First-principles data

When tetragonal strontium carbide (I4/mmm) ((100) biaxial strain, ε = +1%) is calculated with PET-OMat-S (machine-learned potential), the E_strained − E_unstrained is 1.648 meV atom⁻¹ and the mean in-plane normal stress in the tension-positive convention is 1.313 GPa. When 2H-tungsten disulfide (uniaxial [1-100] strain of +1%) is calculated with optB86b-vdW, the E_strained − E_unstrained is 1.229 meV atom⁻¹ and the uniaxial tensile stress (negative in compression) is 2.251 GPa.